Simulation summary

Ag5InSn (space group C2/c), Al substituting for In, 1 in 4 by HSE06 -> DOS within ~0.4 eV of EF 0.226 states/eV per atom
Hf3VC4 (space group Pm-3m), W substituting for Hf, 1 in 12 by r2SCAN -> DOS within ~0.4 eV of EF 0.327 states/eV per atom
tetragonal O5S2Sm2Ti2 (space group I4/mmm) by r2SCAN -> DOS within ~0.4 eV of EF 0.443 states/eV per atom, spin polarization ratio near the Fermi energy 97.01 %, maximum local spin moment 5.038 μ_B
anti-CdI2-type OTi2, N_O center, x_N = 25% by GFN1-xTB (tight binding) -> DOS within ~0.4 eV of EF 2.439 states/eV per atom
tetragonal FMnO3Sr2 (space group P4/nmm) by optB88-vdW (remark: not the ground state) -> DOS within ~0.4 eV of EF 0.161 states/eV per atom, spin polarization ratio near the Fermi energy 94.04 %, maximum local spin moment 3.424 μ_B
monoclinic Ag4Ca3Mg7 (space group C2/m) by r2SCAN+SOC -> DOS within ~0.4 eV of EF 0.498 states/eV per atom
rhombohedral Ga3HfZn3 (space group R-3m), Pb_Ga center, 1/12 substitution by vdW-DF3-opt2 -> DOS within ~0.4 eV of EF 0.264 states/eV per atom
cubic PPdS (space group P2_13), Pd_S^{0} center, 24-site supercell by PBEsol -> DOS within ~0.4 eV of EF 0.451 states/eV per atom